First-principles data

When Li2PdH2 [I4/mmm] is calculated with r²SCAN, the rigidity modulus is 33 GPa and the Young's modulus is 80 GPa. We ran r²SCAN on the Mo3ON (01-12) surface [P-3m1] and found that its work function is 4.81 eV. We ran r²SCAN+rVV10 on CoSn3Br3 [P21/m] and found that its rigidity modulus is 15 GPa and its Young's modulus is 38 GPa. We ran DFT-LDA on the TlScHf2N2 (10-11) surface [P63/mmc] and found that its surface energy σ is 1.84 J/m^2. When GaAl2N3 [Cc] is calculated with r²SCAN, the V/N is 10.7 Å3/atom. We ran r²SCAN on Mg2InN [Pmmn] and found that its magnetization M is 0.00 μB/atom. We ran r²SCAN on LaSn [Pnma] and found that its mass density is 6.63 g/cm^3, its energy above the lowest-energy combination of other phases is -19 meV/atom, its cohesive energy of the solid is 4.51 eV per atom and its electronic density of states at the Fermi level N(EF) is 0.65 per eV per atom. Experiment gives SrF2 (Fm-3m) a density of 4.24 g/cm³ (293 K) and a cohesive energy of 5.28 eV per atom (heats of formation). When cubic SrF2 [Fm-3m] is calculated with r²SCAN, the mass density is 4.30 g/cm^3, the energy above the lowest-energy combination of other phases is -871 meV/atom and the cohesive energy of the solid is 5.41 eV per atom. We ran r²SCAN+rVV10 on pyrite-type ZnSe2 and found that its rigidity modulus is 33 GPa and its Young's modulus is 86 GPa. We ran r²SCAN+rVV10 on Ba8Pt3P [R-3m] and found that its V/N is 45.8 Å3/atom. We ran a learned potential, on a structure that the potential relaxed and DFT didn't on KIr2B2 [I4/mmm] and found that its equilibrium volume V0 from ML force field relaxation only (no DFT relaxation) is 17.78 Å3/atom, its MLIP formation energy (MLIP-relaxed structure, no DFT relaxation) is -0.173 eV per atom and its machine-learned force field energy above the hull of competing phases (MLFF-optimised geometry, not optimised by DFT) is -20 meV/atom. We ran r²SCAN on GaTi2GeTe2 [P-4m2] and found that its mass density is 6.34 g/cm^3, its cohesive energy of the solid is 4.03 eV per atom and its electronic density of states at the Fermi level N(EF) is 0.267 per eV per atom. We ran HSE on CuGa2O3(OH) [Pmn21] and found that its theoretical electronic band gap is 2.82 eV. We ran r²SCAN on a neutral vacancy on the Zn sublattice in ZnGa3ON3 [P1] (under zinc-rich conditions) and found that its ΔEf is 4.30 eV. We ran RPBE on the Mn2FeN3 (0001) surface [P63/mmc] and found that its Ead of O using RPBE is 1.31 eV. When the L12 Mn3Ge (111) surface is calculated with r²SCAN, the Ead of O using r²SCAN is -1.40 eV, the Ead of C using r²SCAN is 2.32 eV and the difference in adsorption energies (C minus O) at the r²SCAN level is 3.72 eV. When YAl2 (Fd-3m) is measured, the bulk modulus is 80 GPa. When YAl2 [P6/mmm] is calculated with r²SCAN, the B0 is 78 GPa. We ran GGA-PBEsol on Sc2NiRu2Si [Cmcm] and found that its magnetization M is 0.00 μB/atom. We ran r²SCAN on the ZnIr2S4 (101) surface [Pnma] (a different cut) and found that its surface energy σ is 0.87 J/m^2. When B2AsP [Pca21] is calculated with r²SCAN, the heat of formation is -0.28 eV per atom. When BaPd5 [P6/mmm] is calculated with r²SCAN, the magnetization M is 0.00 μB/atom. When Ag5Ir3Te6 [Cmcm] is calculated with r²SCAN, the heat of formation is 0.02 eV per atom. When SrHf(BO3)2 [R-3c] is calculated with G0W0 from r²SCAN, the theoretical QP gap at the G0W0 level is 8.26 eV. When the Sr11CaGdBi11Cu12S36 (11-1) surface [Pm] is calculated with r²SCAN (remark: perhaps lowered by a distortion), the surface energy σ is 0.47 J/m^2.